crystal & symmetry & system & theory & remark & result \\
\hline
sapphire (Al2O3) & - & hydrogen–zinc complex (H_i–Zn_Al), net spin 1 μB at charge +1 and 0 μB at charge 0 & HISS + one-dimensional multiphonon theory with HSE06 coupling & the carrier changes its orbital on the way; from an extrapolated curve; such values missed their lab check badly, and real capture can be far faster & direct non-radiative multiphonon capture cross-section for holes at 300 K, defect initially in charge state 0 1.5e-15 cm² \\
wurtzite AlN & - & aluminum-site nickel (NiAl), charge -1, spin 1, about Cs symmetry, nucleus: Ni with 4 N at 2.01 to 2.03 Å, part of the defect and with the most spin & DD-PBE0 on HSE06 geometries & transition-metal guests' couplings missed their lab check; the orbital term is left out, and may be large & ⁶¹Ni anisotropic hyperfine interaction constant b (A∥ = a + 2b) 12.0 MHz \\
initially bare InP(110), after adsorbing 0.7 O per nm² & - & reaction O(g) → O(surface), 1.47 nm² cell & r2SCAN+rVV10 & this method missed its lab check on metals; this coverage is unstable against its neighbours, or a lower structure was missed & coverage-averaged reaction energy, 0 → this coverage -4.54 eV \\
Ru(0001), with a full layer of H in fcc hollows & - & N atom (in C8H23N2Si; bonded to 2 C and Si) of reacted SiH2(NEt2)2 (turned into C8H23N2Si (with H from the slab, on Ru)), coverage 0.63 per nm² & r2SCAN on r2SCAN+rVV10 geometries & other products may be lower & Bader effective charge of nitrogen in the ground state -1.56 e; Bader charge of N with the core hole (hole charge included) -1.33 e; increase in the adsorbate's Bader electron population with the core hole (an overestimate of the charge transfer) 0.51 \\
HfO2 & Pca21 & interstitial Mn & DD-RSH-CAM & a lower state may be missing; less sure for a partly filled d or f shell; this method missed its lab check & (+/0) thermodynamic transition level above the valence band edge 5.59 eV; (+/0) thermodynamic transition level below the conduction band edge 1.54 eV; (0/−) thermodynamic transition level above the valence band edge 5.98 eV; (0/−) thermodynamic transition level below the conduction band edge 1.14 eV; (−/3−) thermodynamic transition level above the valence band edge 6.35 eV; (−/3−) thermodynamic transition level below the conduction band edge 0.77 eV \\
β-Si3N4 & P63/m & P on Si's site next to Ti on Si's site, charge +1, atom: P with 4 N at 1.62 to 1.67 Å, part of the defect & PBEsol ΔSCF on r2SCAN geometries & such values missed their lab check, which had only other elements & P 2p core-level binding energy shift relative to substitutional P on the Si site in charge state +1 -0.22 eV \\
Se-substituted 4H-SiC (P63mc, 2.78% of C atoms replaced, dopant density 1.3×10²¹ cm⁻³) & - & periodic array of neutral dopants, site beside 4 Si (hexagonal), at the undoped r2SCAN lattice, site symmetry m, no spin-orbit coupling & DFT (r2SCAN) & not checked against measurements; another form is close in energy, and other methods may prefer it; the conduction band edge is ill-defined & shift with doping of the lowest-lying state of the split conduction band minimum (CBM) -0.709 eV; spectral weight carried by the lowest level arising from the conduction-band-edge splitting 33 %; dopant-induced shift of the second-lowest CBM sublevel -0.064 eV; spectral weight of the second-lowest CBM-derived level 47 %; energy shift due to doping of the third-lowest-lying level of the split conduction band bottom 0.458 eV; spectral weight of the third-lowest level into which the conduction band edge splits 13 % \\
reaction 5 MoO2Cl2(g) + 18 SiH3N(CH3)2(g) → Mo5Si3(s) + 18 HN(CH3)2(g) + 5 SiCl2(g) + 10 SiO(g) + 18 H2(g) & - & - & RPBE//rev-vdW-DF2 & this method missed its lab check, putting depositions too far uphill & reaction energy (electronic) 14.89 eV; ΔG at 200 °C with each gas at 1 bar -2.21 eV; ΔG at 300 °C with each gas at 1 bar -5.73 eV; ΔG at 400 °C with each gas at 1 bar -9.24 eV \\
orthorhombic HfO2(100)/amorphous SiO2 stack & - & Hf atom (bonded to 7 O at 2.00 to 2.30 Å; 3.0 Å from the defect's centre; 1.1 Å into the orthorhombic HfO2 from the interface) at interstitial H (charge +1; 1.4 Å into the amorphous SiO2 from the interface) in a stack & PBEsol ΔSCF on HSE06 geometries & atoms' shifts narrowly missed their lab check; one small model of the interface; the frozen core made Hf's shifts 21% too large in test molecules & Hf 4f core-level binding energy shift, referenced to the mean line inside orthorhombic HfO2 without the defect 0.67 eV; ΔEIS(Hf 4f) relative to the mean line in defect-free o-HfO2 0.56 eV; final-state contribution to the Hf 4f core-level shift relative to the average line inside defect-free orthorhombic HfO2 0.11 eV \\
one adsorbed hafnium atom on a dimerized Si(100)-(2×1) surface whose dimer atoms each carry a single chlorine atom & - & - & rev-vdW-DF2 & the same calculation in r2SCAN+rVV10 missed its lab check on barriers; the adatom is only metastable, as it can enter the surface; the adatom is metastable, as it's lower once it enters or rearranges the surface; it may sink or react before it hops; it lies within the top layers, so is no ordinary adatom; probably depends on the cell's size; assumes that the spin changes freely along the path & surface migration energy by the hopping mechanism, easiest direction 0.382 eV \\
amorphous Ga-Zn oxide (Ga:Zn = 1:1) & - & Ga atom (with a share of the trapped electrons; neighbours O at 1.80 and 1.90 Å; H at 2.14 Å; nearest metal Zn at 2.35 Å; 1.85 Å from the defect) at an O vacancy holding one H (charge -1; as H on metal; the missing O was bonded to 2 Ga and 1 Zn; nearest metals Ga at 1.8 Å, Ga at 1.8 Å, Zn at 2.4 Å, Zn at 3.0 Å and Zn at 3.3 Å) & DFT (r2SCAN) & not checked against measurements; a learned potential made the glass; metals trap two of the electrons; without the cell's charged background, about 0.2 eV higher per unit of positive charge; with the core hole its sign may differ & Ga 1s binding energy shift without final-state effects, relative to the Ga average in the defect-free film -0.09 eV; initial-state Ga 1s core-level shift (CLS) from the same atom's binding energy in the pristine structure 0.38 eV \\
surface reaction HCOOH* + Br* ⟶ HCOO* + HBr* on the Mo(111) slab & - & - & harmonic transition-state theory on RPBE//rev-vdW-DF2 & the path's real top is probably higher; only an estimate, as no saddle converged & log10 of the forward rate constant in s⁻¹ at 200 °C, per site at unit coverages -1.0; log10 of the forward rate constant in s⁻¹ at 300 °C, per site at unit coverages 1.6; log10 of the forward rate constant in s⁻¹ at 400 °C, per site at unit coverages 3.4; log10 kb (s⁻¹ per site, unit coverages) at 300 °C 11.6 \\